DFT results

AgCu2AsS4 (I-42m) by PBEsol => K_0 79 GPa
WRu3N4 (P3m1) by PET-OMat-S (machine-learned potential) => K_0 298 GPa
TiV2WN4 (P3m1) by PET-OMAD-S (machine-learned potential) => K_0 307 GPa
ordered SrBr0.5Cl1.5 (P-4m2) by PBEsol => K_0 36 GPa
Ga3Al2P3As2 (R3m) by PBEsol => K_0 79 GPa
SrMoF6 (R-3) by PBEsol => K_0 43 GPa
Ca2MoSeO8 (I-4) by r2SCAN => K_0 89 GPa
Mo3GeSi2 (P4/mmm) by PET-MAD-S 1.6 (machine-learned potential) => K_0 196 GPa
CdIn2SiO6 (R3) by MACE-MPA-0 (machine-learned potential) => K_0 151 GPa
ordered Cd0.2Zn0.8Se0.8Te0.2 (R3m) by PBEsol => K_0 57 GPa
Ti5Ni3 (P4/mmm) by PET-OMat-S (machine-learned potential) => K_0 136 GPa
ZnIn2SnP4 (I-42m) by PBEsol => K_0 70 GPa
Li3POSe3 (Cm) by MACE-MPA-0 (machine-learned potential) => K_0 31 GPa
Mg3ZnCd (Imm2) by PET-OMat-S (machine-learned potential) => K_0 42 GPa
Zn4Al3GaP4O4 (P1) by PBEsol => K_0 97 GPa
Ti2Si5C7 (R3m) by PET-OMat-S+D3(BJ) (machine-learned potential) => K_0 196 GPa
Ta2ZrN3 (Ima2) by PET-OMat-S (machine-learned potential) => K_0 267 GPa
Hf4Al2CB (P-3m1) by PET-MAD-S 1.6 (machine-learned potential) => K_0 112 GPa
SrCa2AuN (P4/mmm) by PBEsol => K_0 54 GPa
MgAl2SnO6 (R3) by rigid-ion Morse (force field) => K_0 198 GPa
Nb6AlIn2C3 (Cm) by PET-MAD-S 1.6 (machine-learned potential) => K_0 149 GPa
Sr2Mg3O5 (Immm) by PBEsol => K_0 111 GPa
ZrMo5 (Cmmm) by PET-OMAD-S (machine-learned potential) => K_0 217 GPa
LaAgGa2Al (Imm2) by SevenNet-l3i5 (machine-learned potential) => K_0 73 GPa